## reaction RuCp(CO)2* → Ru(CO)2* + (Cp)* on Ru(10-15)
harmonic transition-state theory on optB88-vdW//rev-vdW-DF2 results
remark: the same calculation in rev-vdW-DF2 missed its lab check on barriers; an adsorbate's ring lies on the surface, and has nearly left its metal
base-10 logarithm of the forward reaction rate constant in s⁻¹ at 200 °C: 9.3
base-10 logarithm of the forward reaction rate constant in s⁻¹ at 300 °C: 9.9
base-10 logarithm of the forward reaction rate constant in s⁻¹ at 400 °C: 10.3